Calculated properties

Within r2SCAN ΔSCF, the O self-interstitial in α-aluminum(III) oxide (space group R-3c, no. 167) (charge -2, atom: Al with 6 O at 1.78 to 2.09 Å, 3.9 Å from the defect) (remark: such values missed their lab check, which had only other elements) is found to have an Al 2p binding energy shift with respect to the pristine bulk of -0.92 eV, an Al 2p BE shift due to initial-state effects, relative to the perfect lattice of -0.92 eV and a final-state contribution to the Al 2p core-level shift relative to the perfect crystal of 0.00 eV.